DFT results

With r2SCAN+rVV10, we obtain for body-centered cubic Ta (100) on cubic MgTe$_{2}$ (100) (remark: this method failed a lab check: work of separation) a work of separation of 2.81 J/m².